Relaxed structures from a DFT study of C on Si's site at the C core of the basal 90° Shockley partial in SiC (P63mc)

They can include metastable forms and reference structures, such as a clean host or a free molecule. Learned potentials proposed many of the starting structures, and made any amorphous part.

The defect in the dipole's cell (C449Si447, charge -1, net moment 1 μB), relaxed in r2SCAN:
896
Lattice="19.5527 -20.1928 -1.5565 17.7566 20.1928 1.5522 0 0 12.3107" pbc="T T T"
C 8.888 -5.478 -0.051
C 17.575 -17.965 -0.018
Si 19.368 -17.344 -0.014
C 19.453 -15.45 -0.013
Si 15.938 -14.794 -0.013
Si 21.244 -14.827 -0.013
C 15.969 -12.904 -0.012
C 21.283 -12.923 -0.012
Si 14.205 -12.272 -0.012
Si 19.513 -12.289 -0.012
Si 24.858 -12.323 -0.016
C 14.205 -10.401 -0.012
C 19.521 -10.397 -0.011
C 24.868 -10.407 -0.011
Si 12.429 -9.786 -0.014
Si 17.743 -9.765 -0.011
Si 23.086 -9.762 -0.01
Si 28.434 -9.77 -0.012
C 12.413 -7.916 -0.018
C 17.721 -7.872 -0.009
C 23.077 -7.849 -0.008
C 28.442 -7.838 -0.006
Si 8.882 -7.329 -0.028
Si 14.17 -7.277 -0.009
Si 19.49 -7.241 -0.008
Si 24.859 -7.203 -0.007
Si 30.234 -7.211 -0.015
C 14.13 -5.402 -0.004
C 19.437 -5.351 -0.006
C 24.829 -5.289 -0.002
C 30.259 -5.292 -0.02
Si 10.645 -4.866 -0.021
Si 5.409 -4.805 -0.029
Si 15.87 -4.743 -0.005
Si 21.201 -4.707 -0.008
Si 32.08 -4.692 -0.013
Si 26.618 -4.621 0.032
C 10.67 -3.042 -0.018
C 5.479 -2.932 -0.028
C 15.769 -2.852 0.004
C 21.086 -2.811 -0.01
C 32.159 -2.786 -0.019
Si 3.779 -2.241 -0.008
Si 13.974 -2.245 0
Si 19.264 -2.197 -0.004
Si 24.641 -2.117 0.013
Si 30.372 -2.109 -0.03
C 13.727 -0.358 0.035
C 3.967 -0.347 0.006
C 19.054 -0.311 -0.001
C 36 -0.305 -0.011
Si 5.814 0.242 0.021
Si 11.886 0.248 0.037
C 26.563 -2.686 0.092
Si 27.167 0.538 0.37
C 8.115 -2.908 1.388
Si 25.077 0.536 1.404
C 20.228 -17.981 1.527
C 22.12 -15.468 1.527
C 16.805 -15.432 1.525
Si 23.923 -14.859 1.523
Si 18.584 -14.809 1.525
C 13.325 -12.881 1.527
C 18.623 -12.912 1.526
C 23.954 -12.945 1.524
Si 16.856 -12.28 1.526
Si 22.18 -12.299 1.526
C 11.548 -10.406 1.527
C 16.86 -10.397 1.527
C 22.192 -10.397 1.528
C 27.541 -10.418 1.526
Si 9.772 -9.796 1.525
Si 15.084 -9.773 1.527
Si 20.409 -9.763 1.528
Si 25.762 -9.762 1.528
C 9.765 -7.933 1.514
C 15.064 -7.891 1.527
C 20.392 -7.863 1.53
C 25.762 -7.837 1.531
Si 11.531 -7.319 1.524
Si 16.823 -7.254 1.529
Si 22.168 -7.228 1.53
Si 27.549 -7.193 1.536
C 11.51 -5.464 1.526
C 6.273 -5.425 1.512
C 16.773 -5.369 1.532
C 22.119 -5.332 1.532
C 27.556 -5.272 1.548
Si 8.046 -4.799 1.464
Si 13.231 -4.771 1.528
Si 18.525 -4.724 1.532
Si 23.892 -4.678 1.534
Si 29.383 -4.659 1.533
C 2.885 -2.867 1.534
C 13.147 -2.867 1.539
C 18.411 -2.831 1.535
C 23.775 -2.783 1.536
C 29.452 -2.761 1.532
Si 6.375 -2.319 1.501
Si 11.351 -2.281 1.518
Si 16.604 -2.213 1.541
Si 21.937 -2.175 1.534
Si 33.114 -2.175 1.524
C 1.33 -0.317 1.543
C 21.692 -0.292 1.531
C 33.353 -0.281 1.497
Si 3.143 0.295 1.55
Si 19.891 0.329 1.541
Si 35.155 0.335 1.519
Si 29.922 0.395 1.523
C 3.352 2.189 1.544
C 19.726 2.222 1.543
Si 10.778 2.719 1.543
Si 5.187 2.781 1.54
Si 16.151 2.82 1.548
Si 21.469 2.867 1.541
Si 31.855 2.895 1.542
C 10.686 4.631 1.545
C 5.252 4.685 1.538
C 16.069 4.713 1.545
C 21.397 4.752 1.546
C 31.919 4.781 1.542
Si 7.067 5.272 1.523
Si 12.469 5.301 1.546
Si 17.838 5.356 1.544
Si 28.425 5.461 1.548
C 7.082 7.207 1.535
C 12.443 7.217 1.545
C 17.8 7.252 1.544
C 23.12 7.286 1.548
C 28.425 7.325 1.543
Si 10.654 7.841 1.543
Si 16.014 7.869 1.545
Si 21.343 7.892 1.546
Si 26.651 7.922 1.549
C 10.658 9.764 1.545
C 16.008 9.764 1.545
C 21.331 9.769 1.544
C 26.644 9.782 1.54
Si 14.23 10.399 1.546
Si 19.56 10.399 1.543
Si 24.869 10.394 1.541
C 14.251 12.307 1.547
C 19.573 12.288 1.543
C 24.868 12.26 1.535
Si 16.041 12.929 1.546
Si 21.349 12.904 1.539
C 16.094 14.823 1.546
C 21.387 14.782 1.538
Si 17.892 15.45 1.545
C 17.999 17.346 1.548
Si 16.252 17.993 1.547
Si 27.659 -2.094 1.607
C 6.411 -0.495 1.577
C 10.961 -0.323 1.562
C 16.378 -0.328 1.556
Si 14.543 0.286 1.574
C 9.068 1.873 1.558
C 14.38 2.18 1.554
C 30.08 2.288 1.557
C 24.91 2.388 1.552
Si 26.661 2.994 1.602
C 26.664 4.849 1.573
Si 23.147 5.408 1.552
C 28.152 -0.24 1.737
C 9.523 0.319 1.845
C 8.786 -0.404 2.757
Si 8.905 -2.298 2.949
Si 8.884 -7.315 3.044
C 8.885 -5.452 3.021
Si 24.682 -2.12 3.045
C 24.41 -0.237 3.001
C 30.814 -0.25 3.013
Si 22.553 0.361 3.049
Si 32.558 0.36 3.049
Si 7.954 2.678 3.025
C 7.966 4.615 3.042
C 17.57 -17.964 3.061
Si 19.364 -17.342 3.063
C 19.451 -15.448 3.064
Si 15.948 -14.781 3.065
Si 21.242 -14.825 3.064
C 15.976 -12.896 3.066
C 21.282 -12.922 3.065
Si 14.208 -12.274 3.068
Si 19.511 -12.289 3.066
Si 24.857 -12.319 3.061
C 14.206 -10.403 3.067
C 19.52 -10.396 3.067
C 24.868 -10.404 3.066
Si 12.432 -9.79 3.064
Si 17.742 -9.766 3.067
Si 23.086 -9.76 3.067
Si 28.433 -9.767 3.068
C 12.419 -7.923 3.06
C 17.72 -7.873 3.068
C 23.077 -7.848 3.069
C 28.441 -7.836 3.076
Si 14.171 -7.276 3.062
Si 19.489 -7.242 3.069
Si 24.859 -7.203 3.07
Si 30.234 -7.21 3.077
C 14.131 -5.398 3.062
C 19.435 -5.352 3.071
C 24.832 -5.292 3.07
C 30.261 -5.292 3.084
Si 5.42 -4.795 3.06
Si 10.636 -4.832 3.052
Si 15.871 -4.742 3.07
Si 21.199 -4.709 3.071
Si 32.086 -4.699 3.073
Si 26.621 -4.624 3.076
C 10.622 -2.962 3.068
C 5.508 -2.923 3.064
C 15.765 -2.849 3.076
C 21.08 -2.816 3.071
C 32.178 -2.804 3.076
C 26.571 -2.69 3.079
Si 3.793 -2.239 3.071
Si 13.968 -2.242 3.083
Si 19.261 -2.198 3.074
Si 30.41 -2.113 3.069
C 13.67 -0.364 3.128
C 3.962 -0.343 3.102
C 19.042 -0.314 3.072
C 35.991 -0.302 3.07
Si 5.784 0.249 3.107
Si 0.495 0.32 3.085
Si 17.238 0.312 3.082
C 6.074 2.135 3.071
C 11.681 2.123 3.117
C 17.071 2.206 3.083
C 22.355 2.248 3.082
C 32.707 2.255 3.074
C 27.524 2.378 3.148
Si 2.488 2.826 3.086
Si 13.46 2.781 3.103
Si 18.825 2.844 3.08
Si 24.07 2.932 3.101
Si 34.483 2.871 3.073
Si 29.274 3 3.092
C 13.381 4.68 3.088
C 18.743 4.732 3.082
C 24.031 4.804 3.101
C 29.299 4.853 3.082
Si 9.764 5.263 3.076
Si 15.159 5.334 3.086
Si 20.501 5.376 3.083
Si 25.782 5.449 3.107
Si 31.069 5.438 3.08
C 9.76 7.197 3.082
C 15.124 7.239 3.084
C 20.465 7.265 3.083
C 25.77 7.315 3.091
Si 7.98 7.849 3.075
Si 13.333 7.855 3.085
Si 18.685 7.881 3.083
Si 23.995 7.911 3.086
Si 29.309 7.924 3.082
C 13.332 9.764 3.085
C 18.674 9.767 3.082
C 23.986 9.777 3.08
Si 11.553 10.413 3.084
Si 16.9 10.4 3.083
Si 22.216 10.402 3.08
C 11.568 12.339 3.086
C 16.92 12.298 3.084
C 22.225 12.283 3.078
Si 13.366 12.948 3.084
Si 18.702 12.921 3.082
Si 24.002 12.895 3.071
C 13.41 14.849 3.084
C 18.754 14.81 3.083
Si 20.542 15.433 3.08
Si 15.221 15.466 3.085
C 15.323 17.364 3.084
Si 18.909 17.979 3.088
Si 11.781 0.226 3.187
Si 27.872 0.565 3.443
Si 8.352 0.254 4.416
C 8.086 -2.965 4.509
Si 29.966 0.541 4.471
C 20.225 -17.978 4.601
Si 22.035 -17.36 4.604
C 22.118 -15.464 4.602
C 16.802 -15.434 4.603
Si 23.921 -14.852 4.6
Si 18.583 -14.809 4.604
C 13.321 -12.887 4.606
C 18.622 -12.913 4.605
C 23.954 -12.94 4.601
Si 16.856 -12.28 4.606
Si 22.179 -12.297 4.603
C 11.549 -10.406 4.603
C 16.86 -10.396 4.606
C 22.191 -10.396 4.606
C 27.538 -10.415 4.604
Si 9.772 -9.796 4.599
Si 15.083 -9.771 4.604
Si 20.41 -9.762 4.606
Si 25.761 -9.759 4.606
C 9.765 -7.933 4.585
C 15.062 -7.888 4.603
C 20.394 -7.861 4.607
C 25.76 -7.834 4.61
Si 11.531 -7.319 4.593
Si 16.823 -7.254 4.606
Si 22.17 -7.225 4.608
Si 27.544 -7.184 4.615
C 11.515 -5.46 4.589
C 6.269 -5.445 4.593
C 16.772 -5.369 4.608
C 22.126 -5.327 4.609
C 27.533 -5.247 4.627
Si 8.035 -4.834 4.56
Si 13.25 -4.793 4.608
Si 18.525 -4.725 4.61
Si 23.903 -4.671 4.607
Si 29.337 -4.608 4.609
C 2.891 -2.863 4.611
C 13.192 -2.913 4.621
C 18.411 -2.833 4.612
C 23.81 -2.767 4.599
C 29.334 -2.633 4.604
Si 11.423 -2.364 4.638
Si 6.393 -2.284 4.598
Si 16.607 -2.216 4.615
Si 21.949 -2.173 4.602
Si 33.124 -2.176 4.606
C 1.346 -0.316 4.631
C 16.397 -0.33 4.619
C 21.693 -0.293 4.579
C 33.354 -0.283 4.603
Si 14.58 0.287 4.635
Si 19.89 0.329 4.6
Si 35.153 0.337 4.612
Si 25.117 0.387 4.6
C 8.798 2.105 4.577
C 3.364 2.19 4.629
C 14.406 2.181 4.63
C 19.721 2.222 4.617
C 24.957 2.286 4.633
C 30.138 2.391 4.62
Si 10.689 2.688 4.626
Si 5.203 2.78 4.627
Si 16.165 2.824 4.625
Si 21.462 2.867 4.618
Si 31.889 2.938 4.615
C 10.66 4.621 4.625
C 5.256 4.686 4.619
C 16.075 4.715 4.623
C 21.395 4.753 4.622
C 26.662 4.836 4.649
C 31.939 4.81 4.617
Si 7.067 5.282 4.601
Si 12.456 5.294 4.624
Si 17.842 5.358 4.622
Si 23.141 5.421 4.627
Si 28.425 5.451 4.631
C 7.082 7.214 4.611
C 12.438 7.215 4.623
C 17.802 7.253 4.622
C 23.116 7.295 4.624
C 28.425 7.319 4.623
Si 10.654 7.849 4.62
Si 16.016 7.871 4.622
Si 21.342 7.897 4.622
Si 26.651 7.922 4.627
C 10.658 9.768 4.622
C 16.008 9.766 4.622
C 21.331 9.774 4.619
C 26.644 9.781 4.617
Si 14.23 10.403 4.622
Si 19.56 10.402 4.62
Si 24.871 10.398 4.616
C 14.251 12.31 4.623
C 19.575 12.291 4.62
C 24.871 12.269 4.61
Si 16.041 12.93 4.622
Si 21.353 12.909 4.617
C 16.094 14.824 4.623
C 21.396 14.788 4.617
Si 17.892 15.452 4.622
C 17.999 17.349 4.626
Si 16.25 17.994 4.625
Si 27.378 -2.066 4.674
C 6.592 -0.39 4.665
Si 3.168 0.298 4.651
Si 26.667 2.975 4.675
C 11.018 -0.533 4.846
C 26.892 -0.233 4.799
C 9.492 -0.541 5.593
Si 8.979 -2.372 6.021
C 17.573 -17.965 6.136
Si 19.366 -17.342 6.14
C 19.453 -15.448 6.142
Si 15.938 -14.794 6.142
Si 21.244 -14.824 6.142
C 15.97 -12.904 6.143
C 21.284 -12.921 6.143
Si 14.206 -12.273 6.143
Si 19.513 -12.288 6.143
Si 24.854 -12.314 6.141
C 14.205 -10.401 6.143
C 19.521 -10.396 6.144
C 24.866 -10.401 6.145
Si 12.429 -9.788 6.142
Si 17.742 -9.765 6.144
Si 23.084 -9.758 6.145
Si 28.432 -9.769 6.145
C 12.414 -7.918 6.138
C 17.721 -7.872 6.145
C 23.076 -7.847 6.147
C 28.441 -7.837 6.15
Si 8.883 -7.335 6.124
Si 14.171 -7.28 6.144
Si 19.49 -7.241 6.146
Si 24.858 -7.202 6.149
Si 30.234 -7.21 6.141
C 8.89 -5.486 6.1
C 14.134 -5.405 6.149
C 19.438 -5.351 6.147
C 30.258 -5.292 6.135
Si 10.648 -4.881 6.141
Si 5.417 -4.801 6.13
Si 21.202 -4.707 6.147
Si 32.079 -4.692 6.143
C 5.499 -2.92 6.126
C 21.087 -2.811 6.144
C 32.158 -2.785 6.136
Si 19.266 -2.198 6.148
Si 30.372 -2.109 6.125
C 19.057 -0.312 6.149
C 24.231 -0.262 6.104
C 36.001 -0.304 6.143
C 30.636 -0.217 6.077
Si 22.487 0.351 6.13
Si 32.49 0.371 6.121
Si 7.952 2.738 6.134
C 7.957 4.655 6.149
C 24.829 -5.289 6.153
Si 15.876 -4.747 6.15
Si 26.618 -4.621 6.187
C 10.661 -3.053 6.153
C 15.78 -2.856 6.158
C 26.562 -2.686 6.247
Si 13.993 -2.252 6.164
Si 3.795 -2.237 6.154
Si 24.64 -2.117 6.168
C 13.788 -0.364 6.184
C 4.034 -0.343 6.205
Si 11.988 0.224 6.233
Si 0.491 0.322 6.157
Si 17.242 0.311 6.161
C 6.093 2.145 6.184
C 11.697 2.122 6.157
C 17.073 2.205 6.164
C 22.345 2.247 6.152
C 32.694 2.257 6.152
C 27.512 2.355 6.227
Si 13.47 2.793 6.161
Si 18.827 2.842 6.16
Si 24.064 2.936 6.155
Si 29.266 2.949 6.175
Si 34.478 2.868 6.154
C 13.387 4.689 6.162
C 18.744 4.731 6.161
C 24.028 4.805 6.159
C 29.292 4.821 6.168
Si 9.762 5.282 6.158
Si 15.163 5.338 6.16
Si 20.502 5.376 6.161
Si 25.782 5.447 6.181
Si 31.062 5.427 6.158
C 9.761 7.21 6.16
C 15.126 7.241 6.16
C 20.466 7.265 6.161
C 25.77 7.314 6.167
Si 7.979 7.856 6.155
Si 13.336 7.859 6.16
Si 18.685 7.881 6.161
Si 23.995 7.911 6.163
Si 29.309 7.925 6.159
C 13.335 9.764 6.16
C 18.674 9.768 6.159
C 23.986 9.777 6.156
Si 11.555 10.41 6.162
Si 16.9 10.4 6.161
Si 22.215 10.4 6.158
C 11.574 12.329 6.165
C 16.92 12.299 6.161
C 22.223 12.279 6.155
Si 13.369 12.946 6.164
Si 18.703 12.922 6.159
Si 23.998 12.883 6.151
C 13.415 14.846 6.166
C 18.755 14.811 6.159
Si 20.544 15.436 6.157
Si 15.224 15.465 6.163
C 15.329 17.363 6.164
Si 18.913 17.981 6.166
Si 5.902 0.243 6.252
Si 27.167 0.538 6.526
Si 9.414 0.215 7.379
Si 8.04 -4.842 7.631
C 8.097 -2.996 7.572
Si 25.076 0.536 7.559
C 8.981 2.114 7.598
C 20.223 -17.979 7.68
Si 22.035 -17.362 7.683
C 22.118 -15.465 7.683
C 16.805 -15.432 7.68
Si 23.922 -14.855 7.681
Si 18.584 -14.809 7.68
C 13.325 -12.881 7.683
C 18.623 -12.912 7.682
C 23.955 -12.942 7.682
Si 16.857 -12.281 7.681
Si 22.18 -12.298 7.683
C 11.549 -10.408 7.682
C 16.861 -10.398 7.682
C 22.192 -10.397 7.684
C 27.539 -10.418 7.686
Si 9.772 -9.8 7.679
Si 15.084 -9.775 7.682
Si 20.409 -9.763 7.684
Si 25.761 -9.762 7.685
C 9.765 -7.938 7.667
C 15.065 -7.894 7.681
C 20.392 -7.863 7.686
C 25.762 -7.837 7.687
Si 11.53 -7.321 7.682
Si 16.824 -7.256 7.685
Si 22.168 -7.228 7.686
Si 27.548 -7.193 7.693
C 11.512 -5.467 7.686
C 6.263 -5.445 7.669
C 16.776 -5.372 7.687
C 22.119 -5.332 7.688
C 27.556 -5.272 7.703
Si 13.242 -4.786 7.688
Si 18.528 -4.726 7.687
Si 23.892 -4.678 7.69
Si 29.383 -4.659 7.688
C 2.883 -2.87 7.683
C 13.177 -2.896 7.699
C 18.419 -2.833 7.689
C 23.775 -2.783 7.692
C 29.451 -2.761 7.688
Si 6.386 -2.356 7.676
Si 11.398 -2.318 7.694
Si 16.617 -2.216 7.696
Si 21.937 -2.175 7.689
Si 33.113 -2.175 7.678
C 1.33 -0.317 7.695
C 16.405 -0.33 7.708
C 21.69 -0.293 7.686
C 33.351 -0.281 7.651
Si 3.141 0.3 7.706
Si 14.59 0.286 7.733
Si 19.89 0.328 7.696
Si 35.151 0.336 7.671
Si 29.922 0.394 7.678
C 3.347 2.194 7.699
C 14.392 2.18 7.708
C 19.726 2.221 7.699
C 30.08 2.288 7.712
C 24.909 2.387 7.707
Si 5.18 2.793 7.699
Si 10.763 2.76 7.686
Si 16.158 2.823 7.703
Si 21.469 2.867 7.696
Si 31.855 2.895 7.697
C 5.248 4.697 7.696
C 10.695 4.665 7.696
C 16.073 4.714 7.701
C 21.397 4.751 7.701
C 26.664 4.849 7.729
C 31.919 4.781 7.697
Si 7.056 5.305 7.684
Si 12.474 5.316 7.701
Si 17.841 5.357 7.699
Si 23.147 5.408 7.706
Si 28.425 5.461 7.703
C 7.078 7.228 7.694
C 12.447 7.228 7.7
C 17.801 7.253 7.699
C 23.12 7.286 7.702
C 28.426 7.325 7.698
Si 10.656 7.85 7.7
Si 16.015 7.87 7.7
Si 21.344 7.892 7.699
Si 26.651 7.922 7.703
C 10.658 9.769 7.701
C 16.008 9.765 7.7
C 21.331 9.77 7.696
C 26.645 9.782 7.693
Si 14.23 10.401 7.701
Si 19.561 10.4 7.698
Si 24.869 10.393 7.695
C 14.251 12.308 7.702
C 19.575 12.29 7.697
C 24.868 12.26 7.689
Si 16.041 12.929 7.701
Si 21.352 12.906 7.695
C 16.094 14.823 7.701
C 21.394 14.785 7.693
Si 17.892 15.45 7.699
C 17.999 17.346 7.702
Si 16.253 17.994 7.701
Si 27.659 -2.094 7.763
C 6.701 -0.508 7.848
C 11.166 -0.424 7.756
Si 26.661 2.994 7.757
C 28.152 -0.24 7.892
C 8.181 -0.479 8.549
C 17.57 -17.965 9.217
Si 19.364 -17.343 9.219
C 19.451 -15.449 9.22
Si 15.948 -14.781 9.22
Si 21.242 -14.825 9.221
C 15.976 -12.897 9.222
C 21.282 -12.922 9.221
Si 14.208 -12.275 9.223
Si 19.511 -12.289 9.222
Si 24.861 -12.327 9.221
C 14.207 -10.403 9.222
C 19.521 -10.397 9.223
C 24.87 -10.409 9.223
Si 12.431 -9.791 9.221
Si 17.742 -9.766 9.223
Si 23.087 -9.763 9.223
Si 28.433 -9.769 9.226
C 12.419 -7.925 9.217
C 17.72 -7.874 9.224
C 23.078 -7.85 9.225
C 28.441 -7.837 9.232
Si 8.883 -7.331 9.203
Si 14.173 -7.283 9.219
Si 19.489 -7.242 9.225
Si 24.859 -7.204 9.226
Si 30.234 -7.211 9.233
C 8.879 -5.481 9.183
C 14.139 -5.41 9.219
C 19.436 -5.353 9.228
C 24.832 -5.293 9.226
C 30.261 -5.292 9.24
Si 5.41 -4.813 9.216
Si 10.616 -4.825 9.206
Si 15.876 -4.746 9.226
Si 21.199 -4.709 9.227
Si 32.086 -4.699 9.229
Si 26.621 -4.624 9.232
C 10.587 -2.956 9.209
C 5.486 -2.938 9.215
C 15.783 -2.854 9.231
C 21.081 -2.816 9.227
C 32.178 -2.804 9.231
C 26.57 -2.69 9.234
Si 8.839 -2.257 9.176
Si 3.78 -2.248 9.223
Si 13.993 -2.25 9.24
Si 19.263 -2.199 9.231
Si 24.681 -2.12 9.2
Si 30.41 -2.113 9.224
C 3.952 -0.35 9.245
C 19.044 -0.315 9.231
C 35.984 -0.303 9.22
C 24.409 -0.237 9.157
C 30.814 -0.25 9.168
Si 0.483 0.321 9.232
Si 17.242 0.311 9.245
Si 22.551 0.36 9.205
Si 32.558 0.36 9.204
C 6.067 2.127 9.218
C 11.679 2.116 9.244
C 17.072 2.205 9.241
C 22.354 2.248 9.237
C 32.707 2.255 9.229
Si 7.948 2.704 9.156
Si 13.458 2.783 9.248
Si 18.825 2.844 9.236
Si 34.482 2.87 9.228
Si 29.275 3 9.247
C 7.958 4.631 9.199
C 13.383 4.683 9.24
C 18.743 4.732 9.238
C 29.299 4.852 9.237
Si 9.762 5.272 9.231
Si 15.16 5.335 9.241
Si 20.502 5.376 9.238
Si 31.069 5.438 9.236
C 9.76 7.203 9.237
C 15.125 7.24 9.239
C 20.465 7.265 9.238
C 25.771 7.315 9.246
Si 7.98 7.849 9.238
Si 13.335 7.858 9.241
Si 18.685 7.88 9.238
Si 23.995 7.909 9.241
Si 29.31 7.923 9.238
C 13.333 9.766 9.241
C 18.674 9.767 9.237
C 23.985 9.774 9.234
Si 11.553 10.414 9.241
Si 16.9 10.4 9.238
Si 22.214 10.397 9.235
C 11.568 12.339 9.243
C 16.919 12.297 9.239
C 22.22 12.276 9.233
Si 13.366 12.948 9.24
Si 18.701 12.92 9.237
Si 23.996 12.881 9.228
C 13.409 14.849 9.239
C 18.752 14.808 9.237
Si 20.541 15.43 9.233
Si 15.22 15.466 9.239
C 15.322 17.364 9.238
Si 18.908 17.979 9.24
C 13.741 -0.364 9.279
Si 5.755 0.23 9.268
Si 11.885 0.204 9.318
C 27.524 2.378 9.303
Si 24.07 2.932 9.257
C 24.031 4.803 9.256
Si 25.783 5.449 9.262
Si 27.872 0.565 9.598
Si 8.341 0.185 10.362
Si 29.966 0.54 10.627
C 9.764 -7.936 10.746
Si 11.528 -7.314 10.747
C 6.248 -5.473 10.748
C 11.511 -5.455 10.74
Si 8.01 -4.866 10.715
C 8.02 -3.039 10.673
C 21.692 -0.293 10.736
C 8.808 2.048 10.684
C 20.226 -17.98 10.756
C 22.119 -15.467 10.758
C 16.802 -15.434 10.759
Si 23.922 -14.859 10.756
Si 18.583 -14.81 10.76
C 13.322 -12.888 10.762
C 18.622 -12.913 10.761
C 23.954 -12.946 10.757
Si 16.856 -12.28 10.761
Si 22.18 -12.3 10.759
C 11.549 -10.407 10.759
C 16.86 -10.397 10.762
C 22.192 -10.398 10.761
C 27.54 -10.422 10.761
Si 9.772 -9.798 10.757
Si 15.084 -9.772 10.761
Si 20.41 -9.763 10.762
Si 25.763 -9.763 10.762
C 15.063 -7.889 10.762
C 20.394 -7.861 10.763
C 25.761 -7.836 10.765
Si 16.823 -7.254 10.763
Si 22.171 -7.226 10.764
Si 27.544 -7.184 10.771
C 16.772 -5.37 10.767
C 22.126 -5.327 10.765
C 27.533 -5.248 10.782
Si 13.254 -4.798 10.758
Si 18.525 -4.725 10.767
Si 23.903 -4.671 10.763
Si 29.337 -4.608 10.765
C 2.879 -2.87 10.762
C 13.208 -2.932 10.763
C 18.412 -2.833 10.771
C 23.809 -2.768 10.755
C 29.334 -2.633 10.76
Si 11.441 -2.364 10.756
Si 6.368 -2.31 10.755
Si 16.608 -2.216 10.776
Si 21.949 -2.173 10.759
Si 33.124 -2.176 10.761
Si 27.378 -2.066 10.829
C 6.582 -0.417 10.801
C 1.323 -0.318 10.773
C 16.398 -0.33 10.787
C 33.353 -0.283 10.759
Si 3.131 0.297 10.783
Si 14.579 0.287 10.805
Si 19.889 0.328 10.759
Si 35.152 0.336 10.767
Si 25.117 0.387 10.756
C 3.358 2.189 10.777
C 14.4 2.182 10.783
C 19.721 2.221 10.774
C 24.957 2.286 10.788
C 30.138 2.391 10.775
Si 10.687 2.67 10.757
Si 5.203 2.778 10.775
Si 16.161 2.823 10.78
Si 21.462 2.867 10.774
Si 31.889 2.937 10.771
Si 26.667 2.975 10.831
C 10.658 4.611 10.769
C 5.257 4.681 10.775
C 16.075 4.714 10.778
C 21.394 4.753 10.777
C 26.662 4.835 10.804
C 31.939 4.809 10.773
Si 7.078 5.249 10.772
Si 12.453 5.289 10.776
Si 17.841 5.357 10.777
Si 23.141 5.42 10.783
Si 28.425 5.45 10.786
C 7.087 7.194 10.778
C 12.437 7.212 10.777
C 17.802 7.253 10.777
C 23.116 7.294 10.78
C 28.426 7.318 10.779
Si 10.653 7.843 10.778
Si 16.016 7.87 10.778
Si 21.341 7.894 10.777
Si 26.652 7.92 10.782
C 10.658 9.765 10.779
C 16.008 9.765 10.777
C 21.329 9.769 10.774
C 26.645 9.779 10.773
Si 14.23 10.402 10.779
Si 19.559 10.399 10.776
Si 24.87 10.391 10.772
C 14.251 12.309 10.779
C 19.571 12.287 10.775
C 24.867 12.257 10.766
Si 16.041 12.929 10.778
Si 21.348 12.901 10.773
C 16.093 14.823 10.777
C 21.386 14.779 10.771
Si 17.89 15.45 10.776
C 17.995 17.347 10.777
Si 16.247 17.993 10.778
C 11.102 -0.542 10.873
C 26.892 -0.233 10.954
C 9.598 -0.822 11.092
Si 9.011 -2.306 12.056
C 30.637 -0.217 12.233
C 24.232 -0.261 12.26
Si 0.489 0.32 12.313
Si 17.235 0.311 12.324
Si 22.488 0.351 12.286
Si 32.491 0.371 12.277
C 6.083 2.121 12.325
C 11.687 2.136 12.298
C 17.069 2.205 12.321
C 22.346 2.247 12.308
C 32.695 2.256 12.308
Si 7.981 2.575 12.3
Si 2.484 2.828 12.315
Si 13.462 2.79 12.311
Si 18.824 2.842 12.316
Si 24.064 2.936 12.31
Si 29.266 2.948 12.33
Si 34.479 2.867 12.31
C 7.981 4.56 12.324
C 13.384 4.686 12.316
C 18.743 4.73 12.317
C 24.028 4.805 12.315
C 29.292 4.821 12.323
Si 9.764 5.248 12.313
Si 15.16 5.336 12.315
Si 20.502 5.375 12.317
Si 25.782 5.447 12.336
Si 31.062 5.427 12.314
C 9.76 7.189 12.316
C 15.125 7.239 12.316
C 20.465 7.264 12.317
C 25.77 7.313 12.323
Si 7.982 7.845 12.313
Si 13.334 7.853 12.315
Si 18.685 7.88 12.316
Si 23.995 7.909 12.319
Si 29.309 7.924 12.315
C 13.334 9.761 12.316
C 18.674 9.766 12.316
C 23.985 9.774 12.313
Si 11.555 10.408 12.318
Si 16.9 10.399 12.316
Si 22.211 10.393 12.313
C 11.574 12.327 12.32
C 16.918 12.297 12.317
C 22.214 12.268 12.311
Si 13.369 12.945 12.32
Si 18.7 12.919 12.315
Si 23.989 12.868 12.305
C 13.415 14.845 12.322
C 18.75 14.808 12.315
Si 20.538 15.43 12.311
Si 15.224 15.464 12.318
C 15.33 17.363 12.32
Si 18.904 17.978 12.318
C 27.513 2.355 12.382
